Computed values

Calculations on the aqueous Ge(OH)F$_2$-OSiH$_3$ + H$_3$PO$_4$ reaction (Ge–O cleavage, SiGe oxide cluster model) (3 further explicit waters, etchant at 1 mol/L, associative path) with LC-ωPBE-D3(BJ)/SMD//B3LYP-D4 (remark: this method missed its lab check) yield a G$_{rel}$ of the 4th intermediate (adduct, 25 °C, separated reactants as reference) of 6.0 kJ mol⁻¹, a Gibbs free energy at 25 °C of the fifth transition structure (breaking Ge–O bond) referenced to the infinitely separated reactants of 20.0 kJ mol⁻¹ and a Gibbs free energy of the product complex relative to the separated reactants at 25 °C of 6.4 kJ mol⁻¹.

With ωB97M-V/SMD//B3LYP-D4, we obtain for aqueous-phase rupture of the Si–O linkage by H$_3$PO$_4$ in tin silicate modeled as the cluster Si(OH)$_3$-OSn(OH)$_3$ (3 further explicit waters, etchant at 1 mol/L, associative path) (remark: this method missed its lab check; includes the metal's uptake of water; the metal may hold too few waters; forms with a further bridge, which can be much lower, were left out) a G$_{rel}$ of the 4th intermediate (adduct, 25 °C, separated reactants as reference) of 2.1 kJ mol⁻¹.